DFT results

Crystal  Case  Method  Work function [eV]
AlAg6  (101)-oriented film, ≈9-Å-thick layer, film plane {771} in the underlying cubic frame, outermost Ag exchanged for Au  PBEsol  4.46